Formula  Case  Theory  Remark  CTL (+2/+1) relative to the m-HfO2 VBM [eV]
O vacancy near the interface between monoclinic HfO2(001) and amorphous SiO2, HfO2 on top  0.2 Å from interface 1, on the monoclinic HfO2 side  hybrid DFT (HSE06)  one site in one model; one charge is only metastable; the defect moves or rebonds away from this site; this method missed its lab check  6.41